Simulation summary

crystal	case	theory	remark	total energy minus that of the AbbA BccB stacking sequence [meV per unit cell]	perpendicular distance between facing atomic planes of neighbouring layers [Å]
a parallel bilayer of InSe midway between AbbA BccB and AbbA CaaC stacking	at -4% biaxial strain, sites lettered from the bottom, anions in capitals	LDA	not checked against measurements	15.45	3.086